Computed values

## AlAs (F-43m) with Sn on 1.56% of the Al sites (3.4×10²⁰ cm⁻³), periodic array of neutral dopants, at the undoped r2SCAN lattice, no spin-orbit coupling
TASK on r2SCAN geometries results
remark: not checked against measurements; one dopant per cell can't show mixed charge states; dopant states pin the Fermi level, so the carrier count is an estimate
number of free electrons per dopant: 0.22

## Ta-doped ZnO (P63mc, 1.39% of Zn sites substituted, 5.9×10²⁰ cm⁻³), periodically repeated neutral impurity with 3m point symmetry, at the pure host's r2SCAN lattice constants, SOC not included
TASK on r2SCAN geometries results
remark: not checked against measurements; another form is close in energy, and other methods may prefer it; one dopant per cell can't show mixed charge states
number of free electrons per dopant: 1

## crystalline BP (F-43m) containing 3.12 Se_P impurities per hundred P sites (1.3×10²¹ cm⁻³), periodically doped with neutral impurities, r2SCAN cell parameters from before doping, excluding SOC
HSE06 on r2SCAN geometries results
remark: not checked against measurements
number of free electrons per dopant: 1
calculated band gap of the undoped host: 1.961 eV

## crystalline BAs (F-43m) containing 6.25 Te_As impurities per hundred As sites (2.3×10²¹ cm⁻³), periodically doped with neutral impurities, r2SCAN cell parameters from before doping, excluding SOC
HSE06 on r2SCAN geometries results
remark: not checked against measurements
number of free electrons per dopant: 1
calculated band gap of the undoped host: 1.820 eV